DFT-HSE06 run on monoclinic hafnium(IV) oxide (P2_1/c), Ba-for-Hf substitution, charge -1, spin 1/2, about C1 symmetry, nucleus: Hf with 7 O at 2.04 to 2.21 Å, 2.16 Å from the atom with the most spin (remark: this charge is never the stable one; the isotropic part lacks core polarization) finished: isotropic component of the ¹⁷⁷Hf hyperfine tensor = -9.51 MHz, ¹⁷⁷Hf dipolar HFC A_dip (A∥ = A_iso + 2A_dip) = -0.51 MHz